DFT results

MACE-MPA-0 (machine-learned potential) run on Ge1 O8 Si1 Sn2 (Cmmm) finished: formation energy = -2.0 eV atom⁻¹
r2SCAN run on GaAl5AsP5 (Cm) finished: near-Fermi-level density of states (DOS, window half-width ≈ 0.4 eV) = 0.187 states/eV per atom
PBE run on Al3 Co1 Ni1 Pt1 (C2/m), (110) face, 4.9 Å film finished: computed band gap = 0.0 eV
PBE run on Sc2InN3 (Immm), (010) surface, 6.9 Å film finished: VBM depth below vacuum = 4.0 eV